Calculated properties

According to ωB97M-V without VV10//ωB97X-D3(BJ), gaseous Sn(allyl)Me3 (name: (allyl)trimethyltin) (remark: not checked against measurements) has a mean static electronic polarizability of 17.6 Å³. At the HSE06 on r²SCAN geometries level, an O atom (bonded to 1 In, 1 Ga and 2 Zn; 3.66 Å from the defect) at interstitial H (charge -1; as a hydroxyl; nearest metals Ga at 2.7 Å, In at 2.8 Å, In at 2.8 Å, Zn at 2.9 Å and In at 2.9 Å) in a-InGaZnO4 (remark: such values missed their lab check; a learned potential made the glass; it may ionize in a larger cell; metals trap two of the electrons, and in HSE06 such forms are almost never as stable as charge +1) shows a quadrupole coupling C_Q of ¹⁷O of -1.75 MHz.